threefold-coordinated Si atom with one dangling bond and three Si neighbours, near the interface between HfO₂ and Si(001), 0.7 Å into the Si from interface 2, the lower (001) face of Si against HfO2, total charge 0, reaction: among the atoms of Si-H + HCl, a step that breaks Si-H, O-H and Hf-Cl and forms Si-Cl, Hf-Cl, Hf-H and H-H by HISS (remark: one path at one site in one model; not checked against measurements) -> energy of the initial state relative to the neutral passivated site alone and HCl in the gas -0.21 eV, energy of the final state relative to the neutral passivated site alone and HCl in the gas -0.35 eV
CH₃(ad) on a Mo(321) slab preloaded with 1.8 acac ligands per nm², 1.67 nm² cell, acac: acetylacetonate by rev-vdW-DF2 (remark: this method missed its lab check on clean surfaces; the layer has a lower arrangement that the search missed) -> adsorption energy (negative if bound) -2.80 eV
V-substituted SiGe (F-43m, 3.12% V occupancy on the Si site, 7.3×10²⁰ cm⁻³), neutral dopants arranged periodically in an ordered alloy, fixed undoped r2SCAN cell, without spin-orbit interaction by LAK on r²SCAN geometries (remark: not checked against measurements) -> share of the conduction band edge on V 14 %, spin splitting of the conduction band edge (minority minus majority) 0.014 eV
Zn2SnO4 [P4122], interstitial Co by hybrid DFT (HSE06) (remark: the guest may have taken a host atom's site; this charge state isn't settled) -> distance from the Co atom to its nearest neighbour, O (charge +3) 1.89 Å, distance from the Co atom to its nearest neighbour, O (charge +2) 2.05 Å
Ti at the Rh(111)/β-Si₃N₄(0001) coincidence interface, solute coverage 1 atom per 1.56 nm², 25:3 coincidence cell, 30° rotation, Si₃N₄ strained 2% and 2% by RPBE (remark: the same calculation in r2SCAN missed its lab check; an idealized interface, with no sites tried inside the Si3N4; the fracture surfaces are metastable; includes a transfer of charge that parted faces wouldn't have) -> Rice-Wang change in the work of separation per solute atom (negative if embrittling) (solute on the Si3N4 fracture surface) 2.10 eV
GaN:Ti (P63mc, [Ti] = 2.7×10²¹ cm⁻³, 6.25% of Ga sites), neutral dopants repeated periodically, r2SCAN lattice constants of the undoped host, site symmetry m (C_s), SOC neglected by DFT (r2SCAN) (remark: not checked against measurements; another form is close in energy, and other methods may prefer it; dopant states pin the Fermi level, so the carrier count is an estimate) -> shift of the valence band edge on doping (aligned at the host's cores) -0.107 eV, spectral weight kept by the valence band edge 86 %, share of the valence band edge on Ti 0.7 %, spin splitting of the valence band edge (minority minus majority) 0.005 eV, shift of the conduction band edge on doping (aligned at the host's cores) 0.091 eV, spectral weight kept by the conduction band edge 96 %
EtOH adsorbed on GaN(10-10), with one F on each top Ga and one H on each top N, 1.01 intact molecules per nm² by RPBE-D3//r²SCAN+rVV10 (remark: not checked against measurements) -> adsorption energy (negative if bound) -0.79 eV
H-terminated Si₀.₅Ge₀.₅(100)-(2×1) (one H per dimer atom), surface Si atom (bonded to 2 H and 2 Si; 0.1 Å below the adsorbate-free surface's top heavy atom) beside intact adsorbed CH2, surface concentration Γ = 0.82 nm⁻² by r²SCAN ΔSCF on r²SCAN+rVV10 geometries (remark: one random arrangement of the alloy; partly dissociated, with a bond stretched by over 18%; at best metastable, as a reacted form is lower; a bond of the surface opens) -> initial-state part of the Si 2p3/2 shift (relative to the substrate's own line) 0.32 eV, final-state (screening) part of the Si 2p3/2 shift (relative to the substrate's own line) 0.29 eV
hydroxylated (0001) surface of wurtzite ZnO with 5.6 bridging OH groups per nm², C atom (in C6H16NSi; bonded to 3 H and C; one of 4 alike) of reacted SiH3(NiPr2) (split into C6H16NSi (on O) and H (on Zn)), surface concentration Γ = 0.92 nm⁻² by PBEsol ΔSCF on r²SCAN+rVV10 geometries (remark: its lab check passed, but had no case like this; the slab has an unscreened polarization field; the slab's own field lowers the top's lines by roughly 0.2 eV against the substrate's; other products may be lower) -> core-level C 1s binding energy (from the vacuum level of the adsorbate-free surface, calibrated to one measured line) 288.45 eV
aqueous half-reaction [Cu(HO2)(H2O2)(O2)(H2O)] + H2O + e⁻ ⇌ [Cu(HO2)3(H2O)2]⁻, ligand, in any protonation state: peroxide by PBE0-D3(BJ)/SMD//B3LYP-D4 with 12 explicit outer waters (remark: the method's mean absolute error on like measurements is 0.19 V; a ligand is largely a radical, so the oxidation state is only formal; a species may have a lower form; a species often fell apart among outer waters) -> standard reduction potential vs SHE 0.80 V
oxidative addition reaction PtCl₂(CO) + Cl₂ → PtCl₄(CO) in the gas phase by ωB97X-D3(BJ) -> Hirshfeld charge on the Pt in the product 0.54 e
monoclinic ZrO₂ [P2₁/c], nitrogen incorporated on the oxygen sublattice paired with yttrium incorporated on the zirconium sublattice, charge +1, spin 1/2, on the O site with 3 Zr at a mean 2.09 Å, about C1 symmetry, nucleus: Zr with 7 O at 2.04 to 2.30 Å, 3.14 Å from the atom with the most spin by r²SCAN on HSE06 geometries (remark: the isotropic part lacks core polarization; in a test radical the isotropic part was over 25% off the all-electron value) -> axial ⁹¹Zr hyperfine coupling b (A∥ = a + 2b) -2.85 MHz
Ir [Fm-3m], free-standing 3.11 nm thick (111) film, 14 atomic layers, with 7.8 N atoms/nm² adsorbed in an ordered layer on the top face, 300 K, current along [10-1], by projection on atomic spheres by DFT (r2SCAN) (remark: the adsorbed layer is unstable against desorbing as molecules) -> share of the ballistic conductance (layer 6 from the top) 7.0 %, share of the ballistic conductance (layer 7 from the top) 6.9 %, share of the ballistic conductance (layer 8 from the top) 7.2 %, share of the ballistic conductance (layer 9 from the top) 7.1 %, share of the ballistic conductance (layer 10 from the top) 6.9 %, share of the ballistic conductance (layer 11 from the top) 7.0 %
amorphous In-Ga-Zn oxide (In:Ga:Zn = 10:1:1), In atom (bonded to 5 O; 3.97 Å from the defect) at interstitial H (charge -1; as H on metal; nearest metals In at 1.9 Å, In at 2.2 Å, Ga at 2.9 Å, Zn at 2.9 Å and In at 3.1 Å) by DFT (r2SCAN) (remark: such values missed their lab check, which had only other elements; a learned potential made the glass; usually not the lowest form at this charge) -> quadrupole coupling C_Q of ¹¹⁵In -201 MHz, field-gradient asymmetry η 0.45
reaction Ni(tmeda)Cl* + Al(CH3)2Cl2* → Ni(tmeda)(CH3)Cl* + Al(CH3)Cl2* on Al-terminated Ni2Al3(10-11), tmeda: tetramethylethylenediamine by r²SCAN+rVV10//rev-vdW-DF2 (remark: this method puts whole depositions too far uphill; a bond is so stretched that an adsorbate may be little more than its pieces) -> reaction energy (each species adsorbed separately) 0.10 eV
ordered In₀.₁₂₅Al₀.₈₇₅N [Cm], sodium incorporated on the indium sublattice, atomically ordered alloy by DD-RSH-CAM (remark: a further charge may be stable) -> highest stable charge 4 e, lowest stable charge -2 e
amorphous In-Zn oxide (In:Zn = 1:3), In atom (bonded to 6 O at 2.10 to 2.36 Å), defect-free, quenched sample 7 by r²SCAN with semicore states (remark: such values missed their lab check, which had only other elements; a learned potential made the glass) -> quadrupole coupling C_Q of ¹¹⁵In -188 MHz
breaking of the Si-O bond of Si(OH)₂-O in ring Si(OH)₂O(SiH₂O)₂ (strained SiO₂ cluster) by water, with NH₃ assisting, in aqueous solution, extra explicit waters: 3, etchant: 1 M, mechanism: associative by ωB97M-V/C-PCM//B3LYP-D4 (remark: this method missed its lab check; the change with temperature is unreliable) -> log10 of the Eyring rate per bond in s⁻¹ (80 °C, 1 mol/L of etchant) 2.8
gas-phase reaction Ta(CH₃O)₂F₃ + CH₃OH → Ta(CH₃O)₃F₂ + HF by CCSD(T)//ωB97X-D3(BJ) (remark: the same calculation in ωB97M-V missed its lab check on transition metals' reaction enthalpies) -> reaction enthalpy at 298 K 20.7 kJ/mol
the reaction cyclo[C(CH)CCCHCH]* → cyclo[CCCCHCH]* + CH* on Al-terminated D023-ZrAl3(110) by rev-vdW-DF2 (remark: not checked against measurements) -> reaction energy (each species adsorbed separately) 0.58 eV
perovskite BaZrO₃ with 2 Nd substituting for Ba and 1 Ba vacancy per 8 formula units, lowest-energy ordering among those sampled, stress-free, SG Pmm2, pseudocubic lattice parameters ordered a ≤ b ≤ c by DFT (PBEsol) (remark: the same calculation in PBEsol on the r2SCAN+rVV10 structure missed its lab check) -> optical permittivity along a 4.82, optical permittivity along b 4.91, optical permittivity along c 4.90
aminated monoclinic HfO₂(001) with 3.8 bridging NH₂ and 3.8 bridging OH per nm², band of the bend of OH bonded to two Hf (the higher in wavenumber of 2 such; 3 modes per cell) at the reacting site before the step N-H* + HfCl4 → N-HfCl3* + HCl, in-plane cell area of 1.1 nm² by rev-vdW-DF2 (remark: not checked against measurements) -> infrared intensity (per cell, field normal to the surface) 1.5 km/mol
Ga-Zn-O in the amorphous phase (Ga:Zn at. ratio 5:1), O atom (bonded to 3 Ga; 3.64 Å from the defect) at an O vacancy holding two H (charge +2; as one H on metal and a hydroxyl; the missing O was bonded to 2 Ga and 1 Zn; nearest metals Ga at 1.8 Å, Ga at 2.1 Å, Zn at 2.5 Å, Ga at 2.9 Å and Ga at 3.1 Å) by HSE06 on r²SCAN geometries (remark: such values missed their lab check; a learned potential made the glass) -> quadrupole coupling C_Q of ¹⁷O 5.68 MHz
amorphous 2:1:1 indium-gallium-zinc oxide, O atom (bonded to 2 In and 1 Ga; 2.51 Å from the defect) at an O vacancy holding two H (charge 0; as two H on metals; the missing O was bonded to 1 In, 2 Ga and 1 Zn; nearest metals Ga at 1.7 Å, Zn at 1.8 Å, In at 2.2 Å, Ga at 3.1 Å and In at 3.7 Å) by LAK on r²SCAN geometries (remark: such values missed their lab check; a learned potential made the glass; the sign means little, as η is near 1) -> quadrupole coupling C_Q of ¹⁷O -4.20 MHz